DFT results

- rutile (TiO2), Rh_Ti, spin magnetic moments of 1 and 0 μB in charge states 0 and -1, respectively: HISS (remark: depends on the cell's size; such values missed their lab check) Franck–Condon energy EFC in final charge state 0, from the ground-state geometry of initial charge state -1 0.77 eV, mean number of phonons emitted (Huang–Rhys factor) on relaxing in charge state 0 from the charge -1 geometry 12, effective mode energy in charge state 0, one-dimensional 0/-1 configuration coordinate 58 meV, Franck–Condon energy EFC in final charge state -1, from the ground-state geometry of initial charge state 0 0.79 eV, mean number of phonons emitted (Huang–Rhys factor) on relaxing in charge state -1 from the charge 0 geometry 12, effective mode energy in charge state -1, one-dimensional 0/-1 configuration coordinate 59 meV
- diamond-cubic Ge, nearest-neighbor In_Ge–In_Ge pair, spin magnetic moments of 1 and 0 μB in charge states -1 and -2, respectively: DD-r2SCAN (remark: the pair isn't bound at some charges; such values missed their lab check) Franck–Condon energy EFC in final charge state -1, from the ground-state geometry of initial charge state -2 0.13 eV, mean number of phonons emitted (Huang–Rhys factor) on relaxing in charge state -1 from the charge -2 geometry 8.8, effective mode energy in charge state -1, one-dimensional -1/-2 configuration coordinate 15 meV, Franck–Condon energy EFC in final charge state -2, from the ground-state geometry of initial charge state -1 0.14 eV, mean number of phonons emitted (Huang–Rhys factor) on relaxing in charge state -2 from the charge -1 geometry 8.7, effective mode energy in charge state -2, one-dimensional -1/-2 configuration coordinate 16 meV
- quartz-type GeO2, Mg_Ge, spin magnetic moments of 4 and 3 μB in charge states +2 and +1, respectively, metastable in charge state +1: r²SCAN (remark: it has rearranged away from the named sites; the same atoms are lower as another defect; the spin is unsure; one charge would lose its carrier to a band; such values missed their lab check) Franck–Condon energy EFC in final charge state +1, from the ground-state geometry of initial charge state +2 1.14 eV
- BN (space group F-43m), interstitial B, net spin 0 μB at charge +1 and 1 μB at charge 0, in a metastable form at charge +1: HISS (remark: such values missed their lab check) Franck–Condon energy EFC in final charge state +1, from the ground-state geometry of initial charge state 0 1.33 eV, Franck–Condon energy EFC in final charge state 0, from the ground-state geometry of initial charge state +1 2.56 eV
- m-ZrO2, N_O, 3-fold Zr-coordinated O site, mean distance 2.09 Å, total magnetic moment 1 μB for q = 0 and 0 μB for q = -1, metastable configuration for q = -1: HSE (remark: one charge is never the lowest (negative U); such values missed their lab check) Franck–Condon energy EFC in final charge state 0, from the ground-state geometry of initial charge state -1 1.15 eV, mean number of phonons emitted (Huang–Rhys factor) on relaxing in charge state 0 from the charge -1 geometry 26, effective mode energy in charge state 0, one-dimensional 0/-1 configuration coordinate 39 meV, Franck–Condon energy EFC in final charge state -1, from the ground-state geometry of initial charge state 0 1.16 eV, mean number of phonons emitted (Huang–Rhys factor) on relaxing in charge state -1 from the charge 0 geometry 25, effective mode energy in charge state -1, one-dimensional 0/-1 configuration coordinate 41 meV
- wurtzite AlN (space group P63mc, no. 186), P_Al, spin magnetic moments of 0 and 1 μB in charge states +2 and +1, respectively: DD-r2SCAN (remark: one charge is never the lowest (negative U); such values missed their lab check) Franck–Condon energy EFC in final charge state +2, from the ground-state geometry of initial charge state +1 2.06 eV, mean number of phonons emitted (Huang–Rhys factor) on relaxing in charge state +2 from the charge +1 geometry 30, effective mode energy in charge state +2, one-dimensional +2/+1 configuration coordinate 66 meV, effective mode energy in charge state +1, one-dimensional +2/+1 configuration coordinate 61 meV, FWHM at 0 K of the luminescence from hole capture by a centre of charge +1 0.87 eV
- C (space group Fd-3m, no. 227), nearest-neighbor Vac_C–N_C pair, spin magnetic moments of 2 and 1 μB in charge states -1 and -2, respectively: r²SCAN (remark: such values missed their lab check) Franck–Condon energy EFC in final charge state -1, from the ground-state geometry of initial charge state -2 0.10 eV, mean number of phonons emitted (Huang–Rhys factor) on relaxing in charge state -1 from the charge -2 geometry 1.2, effective mode energy in charge state -1, one-dimensional -1/-2 configuration coordinate 80 meV, effective mode energy in charge state -2, one-dimensional -1/-2 configuration coordinate 83 meV, FWHM at 0 K of the luminescence from hole capture by a centre of charge -2 0.20 eV
- Hf1 O4 Zr1 (space group Pc, no. 7), Sb_Hf, spin magnetic moments of 1 and 0 μB in charge states -2 and -3, respectively, metastable in charge state -3: HSE (remark: one charge is never the lowest (negative U); the same atoms are lower as another defect; from an extrapolated curve; such values missed their lab check) Franck–Condon energy EFC in final charge state -3, from the ground-state geometry of initial charge state -2 1.42 eV, mean number of phonons emitted (Huang–Rhys factor) on relaxing in charge state -3 from the charge -2 geometry 56
- β-Ga2O3 (space group C2/m), Mo on Ga's site, on the Ga site with 6 O neighbours at a mean 2.00 Å, net spin 0 μB at charge +3 and 1 μB at charge +2, in a metastable form at charge +3: HISS (remark: such values missed their lab check) Franck–Condon energy EFC in final charge state +3, from the ground-state geometry of initial charge state +2 1.19 eV, mean number of phonons emitted (Huang–Rhys factor) on relaxing in charge state +3 from the charge +2 geometry 32, effective mode energy in charge state +3, one-dimensional +3/+2 configuration coordinate 32 meV, Franck–Condon energy EFC in final charge state +2, from the ground-state geometry of initial charge state +3 1.27 eV, mean number of phonons emitted (Huang–Rhys factor) on relaxing in charge state +2 from the charge +3 geometry 34, effective mode energy in charge state +2, one-dimensional +3/+2 configuration coordinate 32 meV
- quartz (SiO2) (space group P3221, no. 154), nearest-neighbor P_Si–C_O pair, spin magnetic moments of 1 and 0 μB in charge states 0 and -1, respectively: r²SCAN (remark: such values missed their lab check) Franck–Condon energy EFC in final charge state 0, from the ground-state geometry of initial charge state -1 1.21 eV, mean number of phonons emitted (Huang–Rhys factor) on relaxing in charge state 0 from the charge -1 geometry 22, effective mode energy in charge state 0, one-dimensional 0/-1 configuration coordinate 47 meV, Franck–Condon energy EFC in final charge state -1, from the ground-state geometry of initial charge state 0 1.22 eV, mean number of phonons emitted (Huang–Rhys factor) on relaxing in charge state -1 from the charge 0 geometry 21, effective mode energy in charge state -1, one-dimensional 0/-1 configuration coordinate 48 meV
- O4 Si1 Zr1 (space group I41/amd, no. 141), N_O, spin magnetic moments of 2 and 1 μB in charge states +3 and +2, respectively, metastable in charge state +2: r²SCAN (remark: one charge is never the lowest (negative U); the same atoms are lower as another defect; such values missed their lab check) Franck–Condon energy EFC in final charge state +3, from the ground-state geometry of initial charge state +2 1.39 eV, mean number of phonons emitted (Huang–Rhys factor) on relaxing in charge state +3 from the charge +2 geometry 43, effective mode energy in charge state +3, one-dimensional +3/+2 configuration coordinate 27 meV, Franck–Condon energy EFC in final charge state +2, from the ground-state geometry of initial charge state +3 1.75 eV, mean number of phonons emitted (Huang–Rhys factor) on relaxing in charge state +2 from the charge +3 geometry 39, effective mode energy in charge state +2, one-dimensional +3/+2 configuration coordinate 40 meV
- beta-Si3N4, nearest-neighbor Ti_Si–Mg_Si pair, spin magnetic moments of 1 and 0 μB in charge states +1 and 0, respectively: DD-r2SCAN (remark: from an extrapolated curve; such values missed their lab check) Franck–Condon energy EFC in final charge state +1, from the ground-state geometry of initial charge state 0 0.78 eV, mean number of phonons emitted (Huang–Rhys factor) on relaxing in charge state +1 from the charge 0 geometry 11